Simulation summary

Within GFN1-xTB (tight binding), hexagonal ZrWS4 (No. 187) (remark: doubtful: it relaxed to a cell whose proportions differ from the given one's by over 8%) is found to have a K_0 of 58 GPa.
Within MACE-MPA-0 (machine-learned potential), tetragonal HfSnSiGeO8 (No. 119) is found to have a K_0 of 198 GPa.
hexagonal TiNb5N6 (No. 187) was studied in PET-MAD-S 1.6 (machine-learned potential), where its K_0 equals 236 GPa.
orthorhombic SnSi4Ge5 (No. 44) was studied in SevenNet-0 (machine-learned potential), where its K_0 equals 63 GPa.